r2SCAN gives Mo3MgSeS3 (space group P-1) a volume of 18.8 Å³/atom.
r2SCAN gives TiPbS3 (space group Pnma) a calculated band gap of 0.75 eV.
r2SCAN gives Mo2SbS2 (space group P21/m) a width of the hyperbolic range of photon energy of 0.25 eV, a chroma C* of 3, a lightness L* of 70, a redness a* of 0.00, a yellowness b* of -3 and a least plasma energy over polarisations of 1.30 eV.
r2SCAN gives TcAs (space group P-62c) an energy of formation of -0.12 eV/atom.